- AlB4N5 (space group R3m): PET-MAD-S 1.6 (machine-learned potential) softest optical mode frequency at q = 0 (negative if unstable) 175.0 cm^-1